Calculated properties

formula; space group; functional; remark; result
tetragonal Sr2MnRh4As3; P-4m2; r²SCAN; metallic, and in good metals electrons carry most of the heat; "bulk/shear modulus ratio 2.57; longitudinal wave speed c_L 4.84 km/s; sound velocity v_T (shear mode) 2.45 km/s; average elastic wave velocity v_m 2.75 km/s; Debye temperature θ_D 309 K; κ_ph,min 0.77 W/mK"
BiCu3Cr4O12; Im-3; r2SCAN+U; -; DOS at E_F with SOC 0.21 per eV per atom
cubic Mg6Sb2N; Fm-3m; r²SCAN; -; enthalpy of formation -0.45 eV/atom
hexagonal La2Au6Si3; P-62m; r²SCAN; -; "real part of the relative permittivity at 633 nm -2.2; absorptive part ε_2 of the complex permittivity for 633 nm light 13"
orthorhombic Y5P4Te; Immm; r²SCAN; -; "average QTAIM atomic volume of Y 15.4 Å^3; average QTAIM atomic volume of P 31.8 Å^3; average QTAIM atomic volume of Te 37.0 Å^3"
Cs3Rb(TeO3)2; P-3m1; r2SCAN+rVV10; -; "average QTAIM atomic volume of Cs 36.3 Å^3; average QTAIM atomic volume of Rb 23.8 Å^3; average QTAIM atomic volume of Te 26.7 Å^3; average QTAIM atomic volume of O 18.6 Å^3"
orthorhombic MgCd2Se2S; Cmc2_1; r2SCAN+rVV10; -; "modulus of rigidity (G) 15.7 GPa; Young's modulus (Y) 43.0 GPa; lateral contraction ratio ν 0.37; volumetric mass density 4.61 g/cm^3; inverse volume compressibility 55.7 GPa; Ranganathan–Ostoja-Starzewski anisotropy index 0.17"
orthorhombic V6MoGe; Cmmm; r²SCAN; -; "stiffness coefficient c11 298 GPa; stiffness coefficient c12 160 GPa; stiffness coefficient c13 157 GPa; stiffness coefficient c22 290 GPa; stiffness coefficient c23 156 GPa; stiffness coefficient c33 287 GPa"
V4Co5As5; I-4; r²SCAN; -; bulk elastic modulus 176 GPa
cubic Ba6Mg23In; Fm-3m; r²SCAN; -; "Ba atomic magnetic moment μ(Ba) 0.05 Bohr magnetons; In atomic magnetic moment μ(In) 0.58 Bohr magnetons"
K4EuGe2Se6; C2; r2SCAN+rVV10; -; "energy above the ground-state hull 0.0 meV per atom; cohesive energy E_c 3.61 eV/atom; volumetric mass density 3.96 g/cm^3"
CaPd9Bi2; P4/mmm; r²SCAN; -; "principal EFG component V_zz at the Ca site 0.75 ×10²¹ V/m²; asymmetry parameter of the electric field gradient at Ca 0.00; magnitude of the Ca quadrupole coupling constant 0.739 MHz; highest Ca NQR frequency 0.158 MHz; principal EFG component V_zz at the Bi site -0.42 ×10²¹ V/m²; asymmetry parameter of the electric field gradient at Bi 0.00"